Simulation summary

At the optB86b-vdW level, NbWS2Te2 [No. 156] (+3% strain applied along the [11-20] axis) shows an average DOS within approximately ±0.2 eV of the Fermi level of 0.646 states/eV per atom. At the r2SCAN level, GeSc2Te4 [No. 160] shows an average DOS within approximately ±0.2 eV of the Fermi level of 0.189 states/eV per atom. At the RPBE level, TaWAl4 [No. 65] shows an average DOS within approximately ±0.2 eV of the Fermi level of 0.780 states/eV per atom. At the PBE level, Cu2NiSn [No. 216] shows an average DOS within approximately ±0.2 eV of the Fermi level of 0.389 states/eV per atom, an average band velocity magnitude at EF of 8.424 10⁵ m/s, a C11 of 129.5 GPa, a C12 of 129.8 GPa and a C44 of 69.54 GPa. According to PBE, Sb2RuFeO6 [C2/m] (at 20 GPa) has an average DOS within approximately ±0.2 eV of the Fermi level of 0.661 states/eV per atom and a spin polarization near EF of -44.02 %. According to SCAN, SiC [P63/mmc] has an average DOS within approximately ±0.2 eV of the Fermi level of 0.079 states/eV per atom and a relative energy vs. the P63mc polymorph of 845.8 meV/atom. According to LDA (VWN), IrCuNiAl3 [No. 99] has an average DOS within approximately ±0.2 eV of the Fermi level of 0.241 states/eV per atom. At the PW91 level, RuNbO4 [Cmmm] shows an average DOS within approximately ±0.2 eV of the Fermi level of 0.661 states/eV per atom. According to PW91, TaNiAl2 [No. 119] (+3% strain applied along the [110] axis) has an average DOS within approximately ±0.2 eV of the Fermi level of 0.751 states/eV per atom and an average band velocity magnitude at EF of 3.097 10⁵ m/s. At the PBEsol level, InTl3C3 [No. 187] shows an average DOS within approximately ±0.2 eV of the Fermi level of 0.196 states/eV per atom. At the PBE level, BaCuRuAs2 [No. 119] shows an average DOS within approximately ±0.2 eV of the Fermi level of 0.732 states/eV per atom. According to PBEsol, Au7Zn [No. 10] (+0.75% strain applied along the [010] axis) has an average DOS within approximately ±0.2 eV of the Fermi level of 0.292 states/eV per atom, an E_strained − E_unstrained of 0.316 meV/atom and a uniaxial stress σ (positive in tension) of 0.696 GPa.